Simulation summary

At the PBEsol ΔSCF on r2SCAN+rVV10 geometries level, a surface Hf atom (bonded to 6 O, and to F of the adsorbate; 2.7 Å below the adsorbate-free surface's top heavy atom; one of 2 alike) beside reacted hexafluorobutadiene (split into F (on Hf) and C4F5 (on O)) on hydroxylated m-HfO2(-111) surface with terminal OH, bridging OH and H2O coverages of 2.3, 2.3 and 2.3 nm⁻² (at a coverage of 0.76/nm²) (remark: its lab check passed, but had no case like this; other products may be lower; less sure for a transition metal in a compound) shows a core-level Hf 4f7/2 binding-energy shift (relative to the substrate's own line) of 0.10 eV. According to PBEsol ΔSCF on r2SCAN+rVV10 geometries, a Hf atom (in C7H17HfN2O2; bonded to 2 N and 2 O, and to 2 O of the surface) of the adsorbed product of the step O-Hf(NEtMe)3* + HCOOH → O-Hf(NEtMe)2(O2CH)* + HNEtMe (earlier: Hf(NEtMe)4 binds at O-H and loses NEtMe as HNEtMe) on (101) surface of α-cristobalite SiO2 with a single-silanol density of 4.9 nm⁻² (at a coverage of 0.61/nm²) (remark: not checked against measurements; the product may have lower forms; less sure for a transition metal in a compound) has a core-level Hf 4f7/2 binding-energy shift (relative to Hf bonded to 4 N in gaseous Hf(NEtMe)4) of 1.65 eV.